Computed values

initially bare Ag(100), after adsorbing 6.0 O per nm², 1.33 nm² cell / r2SCAN+rVV10 / mean Bader charge before the modification (surface Ag bonded to 2 O of the added atoms) -0.02 e / mean Bader charge after the modification (surface Ag bonded to 2 O of the added atoms) 0.41 e / mean length of the intact back bonds to Ag before the modification (surface Ag bonded to 2 O of the added atoms) 2.870 Å / mean length of the intact back bonds to Ag after the modification (surface Ag bonded to 2 O of the added atoms) 2.958 Å
reaction NH* + O* → OH* + N* on Si-terminated CoSi2(111) precovered with 5.4 SiCl per nm², lateral cell area: 1.12 nm² / RPBE//rev-vdW-DF2 (remark: the surface itself rearranges; the products may have a lower form, or attract; only an estimate, as no saddle converged; the top lies below the separated reactants or products) / reverse activation barrier from the separately adsorbed products -0.21 eV